DFT results

compound & space group & method & volume [Å³/atom] \\
\hline
Zr$_{4}$NiPt$_{3}$Ge$_{4}$ & Pm & PET-OMat-S (machine-learned potential) & 17.0 \\